* monoclinic ZrO2 [P2_1/c, monoclinic], In dopant on a Zr site (In_Zr), charge -1, no free-carrier scattering, averaged over directions: HSE06 (partly with r2SCAN force constants) + T-matrix and Boltzmann transport (remark: the same calculation in r2SCAN missed its lab check on dopants that give free carriers; the defect's scattering is probably a little low; the host's anharmonic force constants fit less well than usual) lattice thermal conductivity at 300 K (1e17 defects/cm³) 11.1 W/(m K), lattice thermal conductivity at 300 K (1e18 defects/cm³) 11.1 W/(m K), lattice thermal conductivity at 300 K (1e19 defects/cm³) 11.0 W/(m K), lattice thermal conductivity at 300 K (1e20 defects/cm³) 10.4 W/(m K), lattice thermal conductivity at 300 K (1e21 defects/cm³) 7.47 W/(m K)
* Mo(110) surface with a 1/2 ML (2×1) oxygen overlayer in threefold sites, surface Mo atom (bonded to O and 10 Mo, and to 2 O and Ru of the adsorbate; 1.0 Å below the adsorbate-free surface's top heavy atom) beside reacted RuO4 (split into O3Ru (on Mo) and O (on Mo)), coverage 0.89 per nm²: r2SCAN on r2SCAN+rVV10 geometries (remark: other products may be lower) Bader charge of Mo (ground state) 0.86 e, Bader charge of Mo (with the core hole, counting its charge) 0.40 e
* gas-phase dissociative electron attachment e⁻ + InBr3(PMe3) → InBr3⁻ + PMe3: B2GP-PLYP-D3(BJ)//ωB97X-D3(BJ) (remark: not checked against measurements) thermochemical threshold energy at 0 K -0.85 eV
* amorphous HfO2 with 6.7 OH per nm², reaction O-H* + Hf(NMe2)4 → O-Hf(NMe2)3* + HNMe2 (Hf(NMe2)4 = tetrakis(dimethylamido)hafnium) at a full inhibitor layer of hexamethyldisilazane (bound by SiMe3(NHSiMe3) + H* → SiC3H9* + SiC3H11N; 2.5 per nm²), less one molecule per cell,, 1.19 nm² cell: optB88-vdW//r2SCAN+rVV10 (remark: not checked against measurements; one patch of a glass that a learned potential made; the separated products may be too high) reaction energy (from the separated reactants to the separated products) -1.53 eV
* zinc blende ZnO co-doped with 16.7% Li and 16.7% B on the cation sites, stress-free, one quasi-random Zn32Li8B8O48 cell: PBEsol (remark: the same calculation in HSE06 missed its lab check) calculated band gap (counting any defect levels) 1.39 eV
* isolated neutral Kr–Ir atom pair, lowest electronic state found, relative to the separate atoms: scalar-relativistic MP2 (remark: not checked against measurements; lacks spin-orbit coupling, which matters here; less sure, as one determinant describes the pair poorly) interaction energy (2.8 Å apart) 0.059 eV
* a-SiO2 (4.1 OH/nm²), reaction O-[C4H12NSi]* + HfCp(OMe)3 → O-Hf(C5H5)(OMe)2* + [C4H12NSi]OMe (HfCp(OMe)3 = (cyclopentadienyl)trimethoxohafnium) at a full inhibitor layer of bis(dimethylamino)dimethylsilane (bound by SiMe2(NMe2)2 + H* → SiC4H12N* + C2H7N; 2.1 per nm²), less one molecule per cell,, 1.45 nm² cell, gas at 10 Pa: transition-state theory on r2SCAN+rVV10 (remark: not checked against measurements; from a constrained structure, not a true saddle; one patch of a glass that a learned potential made; the reference layer relaxed to a lower form; the slab has a lower form; with estimated vibrations) log10 of the net rate per site in s⁻¹, ignoring competing reactions (150 °C) -13.3, log10 of the net rate per site in s⁻¹, ignoring competing reactions (250 °C) -11.8, log10 of the net rate per site in s⁻¹, ignoring competing reactions (350 °C) -10.7
* dissociative electron attachment to gas-phase AlH(CF3) yielding Al(CF3)⁻ + H: B2GP-PLYP-D3(BJ)//ωB97X-D3(BJ) (remark: not checked against measurements) thermochemical threshold energy at 0 K 1.22 eV
* amorphous oxide of In and Ga in the atomic ratio 3:1, O atom (neighbours Ga at 1.81 Å (which has 3 O), Ga at 1.90 Å (5 O), In at 2.28 Å (6 O); 2.92 Å from the defect) at an O vacancy (charge +1; the missing O was bonded to 2 In and 1 Ga; nearest metals Ga at 2.0 Å, In at 2.3 Å, In at 2.4 Å, Ga at 2.9 Å and In at 3.5 Å): r²SCAN (remark: not checked against measurements; a learned potential made the glass; it may ionize in a larger cell; this form is never the stable one in HSE06) isotropic ¹⁷O hyperfine coupling -38.2 MHz, principal ¹⁷O hyperfine value (smallest in size) -32.3 MHz, principal ¹⁷O hyperfine value (middle in size) -32.6 MHz, principal ¹⁷O hyperfine value (largest in size) -49.7 MHz
* substitutional As at the Si site 0.7 Å below the Si/Ti-terminated TiSi(210) surface, axes b < c < a: RPBE on rescaled rev-vdW-DF2 geometries (remark: the same calculation in rev-vdW-DF2 missed its lab check on pure metals) substitution energy (As taken from gaseous AsH3 minus 3/2 H2, Si returned to solid Si) -0.59 eV, segregation energy (from the like site 5.0 Å deep, negative if this site is favored) -0.59 eV
* gas-phase reaction Hf(OtBu)4 + NH3 → Hf(NH2)(OtBu)3 + tBuOH: transition-state theory on ωB97M-V//PBE0-D3(BJ) (remark: not checked against measurements; the saddle lies below the separated products; the barrier from the reactants' complex may be much higher) log10 of the rate per molecule in s⁻¹ under 100 Pa of the co-reactant (200 °C) -4.0, log10 of the rate per molecule in s⁻¹ under 100 Pa of the co-reactant (300 °C) -3.4, log10 of the rate per molecule in s⁻¹ under 100 Pa of the co-reactant (400 °C) -2.9
* layered hexagonal phase of AlN containing calcium at 8.33% and germanium at 8.33% of the cation sites, constrained to stay flat, stress-free, one quasi-random Al40Ca4Ge4N48 cell: r2SCAN+rVV10 mean Bader charge of Al 2.52 e, mean Bader charge of Ca 1.38 e, mean Bader charge of Ge 2.12 e, mean Bader charge of N -2.39 e
* atomic F adsorbed on TiN(111), with a full layer of O in the places of the next N, and H on one O in three, coverage 1.08 per nm²: vdW-DF2 (remark: an idealized termination; a bond of the surface opens) shortest bond from adsorbate F to surface Ti 1.82 Å
* amorphous oxide of In and Zn in the atomic ratio 1:2, O atom (bonded to 2 In and 2 Zn; 3.70 Å from the defect) at an O vacancy (charge +2; the missing O was bonded to 1 In and 3 Zn; nearest metals In at 2.3 Å, Zn at 2.4 Å, Zn at 2.5 Å, Zn at 2.7 Å and Zn at 3.3 Å): LAK on r2SCAN geometries (remark: such values missed their lab check; a learned potential made the glass) quadrupole coupling C_Q of ¹⁷O 2.58 MHz
* Cu [Fm-3m, cubic], freestanding nanowire (growth direction [110], diameter 0.76 nm), 10 atoms per repeat: r²SCAN mean change in bond length on relaxing from the ideal cut -1.4 %, largest distance between nuclei across the wire 6.4 Å
* CoCl2 adsorbed on Co/Si-terminated CoSi(100): r2SCAN+rVV10//rev-vdW-DF2 (remark: the same calculation in rev-vdW-DF2 missed its lab check on binding energies; the slab's lower magnetic state isn't used) harmonic free energy of adsorption at 10 Pa (200 °C) -2.05 eV, harmonic free energy of adsorption at 10 Pa (300 °C) -1.77 eV, harmonic free energy of adsorption at 10 Pa (400 °C) -1.49 eV
* bare (010) surface of NiSi (space group Pnma, b < a and b < c), surface Si atom (bonded to 4 Ni and Si, and to C of the adsorbate; level with the adsorbate-free surface's top heavy atom; one of 2 alike) beside reacted GaMe3 (split into CH3Ga (on Ni and Si) and 2 × CH3 (on Si)), coverage 0.89 per nm²: r2SCAN on r2SCAN+rVV10 geometries (remark: the thin slab distorts; the surface is metastable, as it has a lower form; other products may be lower) Bader charge of Si (ground state) 1.05 e, Bader charge of Si (with the core hole, counting its charge) 0.10 e, range of the initial-state Si 2p3/2 shifts over the like atoms (highest less lowest) 0.07 eV
* gaseous AsH2(NCO), name: (isocyanato)arsine: ωB97M-V without VV10//ωB97X-D3(BJ) (remark: not checked against measurements) mean static electronic polarizability 8.02 Å³
* amorphous oxide of In and Zn in the atomic ratio 1:1, O atom (of a hydroxyl; neighbours Zn at 1.96 Å (which has 4 O), Zn at 2.03 Å (5 O), Zn at 2.07 Å (5 O); H at 1.017 Å; 1.02 Å from the defect) at interstitial H (charge +1; as a hydroxyl; nearest metals Zn at 2.2 Å, Zn at 2.4 Å, Zn at 2.5 Å, In at 2.6 Å and In at 2.7 Å): HSE06 ΔSCF on r2SCAN geometries (remark: a learned potential made the glass; includes a lasting rearrangement of the glass; without the cell's charged background, about 0.2 eV higher per unit of positive charge) core-level O 1s binding-energy shift (relative to its element's mean in the defect-free film) 1.33 eV
* wurtzite GaN with 41.7% Sc on the cation sublattice, (0001) film at +1% biaxial strain, one quasi-random Ga28Sc20N48 cell, uniform polarization reversal through the layered hexagonal structure: HSE06 on r2SCAN+rVV10 geometries calculated band gap (at the transition state) 2.94 eV
* amorphous oxide with a metal composition of In:Ga:Zn = 4:2:3, O atom (bonded to 1 In and 2 Zn; 3.52 Å from the defect) at an O vacancy holding one H (charge +1; as H on metal; the missing O was bonded to 3 In; nearest metals In at 2.0 Å, In at 2.2 Å, In at 2.2 Å, Ga at 3.0 Å and Zn at 3.1 Å): LAK on r2SCAN geometries (remark: such values missed their lab check; a learned potential made the glass) quadrupole coupling C_Q of ¹⁷O 3.85 MHz
* Al7BN8 [Cm, monoclinic], Hf dopant on an Al site (Hf_Al), an ordered alloy, on the 4b site with 4 N neighbours at a mean 1.90 Å: HSE06 distance from the Hf atom to its nearest neighbour, N (charge -3) 2.04 Å, displacement of the Hf atom from the lattice site (charge -3) 0.16 Å
* MoSi2 [I4/mmm, tetragonal], off-center substitutional O at the Si site: RPBE + defect scattering theory (remark: not checked against measurements; only the initial slope, as a whole at.% may add far less; may not be converged with the cell's size) residual resistivity in the dilute limit (averaged over directions) 111 μΩ cm per at.%
* Si-Sn bond oxidation in an aqueous medium with H2O2 as the oxidizing agent (SiGeSn represented by a SiH3-SnH3 cluster), 3 further explicit waters, etchant at 1 mol/L, multistep oxidation: LC-ωPBE-D3(BJ)/SMD//B3LYP-D4 (remark: this method missed its lab check; the change with temperature is unreliable) log10 of the Eyring rate per bond in s⁻¹ (80 °C, 1 mol/L of etchant) -10.8